| Crystal | Space group | System | Functional | Calculated VBM–CBM gap [eV] |
|---|---|---|---|---|
| Pd2TeSeO6 | Cm | +1% uniaxial strain along [010] | rev-vdW-DF2 | 0.86 |